- Ca4As2ClI (R-3m): r²SCANh+SOC calculated minimum direct energy gap 2.490 eV
- zinc-blende CdSe (#216), -1% biaxial strain in the (110) plane: DFT-HSE06 calculated minimum direct energy gap 1.467 eV, strain energy per atom 1.405 meV/atom, average in-plane stress (tensile positive) -0.789 GPa [measured: unstrained CdSe (sphalerite, F-43m): band gap = 1.7 eV (300 K, direct)]